PBE0-D3(BJ) run on the gas-phase reaction YPh3 → YPh2 + Ph finished: d(Y-C) to the leaving ligand in the reactant = 2.310 angstrom, total Wiberg-Mayer bond order to the dissociating ligand = 0.72, relaxed force constant (1/compliance constant) of the scissile bond = 166 N/m, total Bader charge of the departing ligand in the reactant complex = -0.68 e, bond snapping energy (electronic, unrelaxed fragments) = 353 kJ/mol
HSE06 (partly with r2SCAN force constants) + T-matrix and Boltzmann transport run on zinc-blende GaP [F-43m], As on P's site, neutral, 1e20 defects/cm³ (remark: the same calculation in r2SCAN missed its lab check) finished: average mass-only phonon-defect scattering rate at 0.5 THz = 0.0036 ns⁻¹, average mass-only phonon-defect scattering rate at 1 THz = 0.065 ns⁻¹, average mass-only phonon-defect scattering rate at 1.5 THz = 0.43 ns⁻¹, average mass-only phonon-defect scattering rate at 2 THz = 2.2 ns⁻¹, average mass-only phonon-defect scattering rate at 3 THz = 15 ns⁻¹
r2SCAN+rVV10 run on atomic F adsorbed on hydroxylated α-Al2O3(0001), with 5.1 terminal OH and 5.1 bridging OH per nm², coverage 0.73 per nm² (remark: the gap nearly closes, so it's sensitive to the cell and method; a bond of the surface opens) finished: substrate deformation energy E_def,sub = 2.19 eV, E_int between the deformed adsorbate and surface = -4.87 eV, E_ads,nl (nonlocal dispersion part of the adsorption energy) = -0.09 eV, change in zero-point energy upon adsorption = 0.06 eV, ω_max of the adsorbate (harmonic) = 737 cm^-1
r2SCAN on HSE06 geometries run on 4H-carborundum, C-site Cl next to an interstitial H atom, 4H polytype, charge +1, spin 1/2, on the quasi-cubic site of C, about C1 symmetry, nucleus: Si with 3 C at 1.83 Å, 1 Cl at 2.51 Å and 2 Si at 2.61 to 2.62 Å, with the most spin finished: atomic spin population (Voronoi partitioning) = 0.347 electrons